At the GGA-PBE level, the (1 1 1) face of diamond-cubic germanium (19.7 Å thick hydrogen-passivated film) shows an IP of 4.3 eV.